Calculated properties

- Sc2SbTe (space group R-3m): r²SCAN resistivity from phonons at 300 K (in the basal plane) 23.66 μΩ cm, resistivity from phonons at 300 K (along c) 27.53 μΩ cm, electron-phonon coupling constant λ 0.278, electrons' mean free path at 300 K 7.059 nm
- MgBaB2O5 (space group C2, No. 5): AM05 mean electronic relative permittivity 2.829, long-wavelength refractive index (mean over directions) 1.682
- SnZnRb<sub>2</sub>Te<sub>4</sub> (space group I-42m), in the unit cell of Rb<sub>2</sub>ZnGeTe<sub>4</sub>: HSE06 lowest optical phonon at the zone centre (negative if imaginary) 46.12 cm⁻¹
- K6Hg3O (space group C2/m), at 1 GPa: PBEsol density of states within about 0.2 eV of the Fermi level 0.545 states/eV per atom
- BeMgGe<sub>2</sub>As<sub>3</sub>P (space group P1): PBEsol (remark: doubtful) mean electron mass 0.20 electron masses
- In<sub>4</sub>ScN<sub>5</sub> (space group I4/m): r²SCAN mean electron mass 0.15 electron masses
- Cs2KAlH6 (space group Fm-3m): r²SCAN Poisson's ratio (Hill average) 0.208, longitudinal speed of sound in a polycrystal 3.770 km/s, transverse speed of sound in a polycrystal 2.290 km/s, elastic Debye temperature 291.3 K
- ZnMg<sub>3</sub>O<sub>4</sub> (space group P4/nmm): r²SCAN volume 9.4 Å³ per atom